First-principles data

bare Rh(111), Cl atom (bonded to S; one of 2 alike) of intact adsorbed SOCl2, coverage 1.01 per nm²
functional: r²SCAN+rVV10
remark: at best metastable, as a reacted form is lower
bond distance R(Cl–S): 2.16 angstrom
Δz above the uppermost heavy atom of the adsorbate-free surface: 3.3 angstrom